HISS predicts that C_Si near the nitrided SiO2/4H-SiC(11-20) heterointerface (0.9 Å on the 4H-SiC side of interface 1) (remark: one site in one model; one charge is only metastable; the same calculation in HSE06 missed its lab check) has a transition level above valence band of 4H-SiC (+2/+1) of -0.47 eV and a transition level above valence band of 4H-SiC (-1/-2) of 4.51 eV.